Calculated properties

When the WH₄Cl···AlH₂Cl product complex formed by gas-phase ligand exchange between WH₃Cl₂ and AlH₃ (doublet) is calculated with ωB97X-D3(BJ), the ΔS with respect to the free reactants at 298 K and 1 bar is -143.9 J/(mol K), the length of the extra tungsten-aluminum bond connecting the two reaction partners is 2.65 Å, the MBO of the extra W–Al bond between the two reactants is 0.54, the length of the extra tungsten-hydrogen bond connecting the two reaction partners is 1.81 Å, the MBO of the extra W–H bond between the two reactants is 0.51 and the length of the extra hydrogen-aluminum bond connecting the two reaction partners is 2.07 Å.
We ran ωB97X-D3(BJ) on the pre-reaction complex of the gas-phase ligand exchange WHBr₄ + AlH₃ → WH₂Br₃ + AlH₂Br (doublet) and found that its ΔS with respect to the free reactants at 298 K and 1 bar is -153.7 J/(mol K), its length of the extra tungsten-aluminum bond connecting the two reaction partners is 2.79 Å, its MBO of the extra W–Al bond between the two reactants is 0.40, its length of the extra hydrogen-aluminum bond connecting the two reaction partners is 1.72 Å, its MBO of the extra H–Al bond between the two reactants is 0.39 and its Hirshfeld fragment charge (first reactant) is -0.05 e.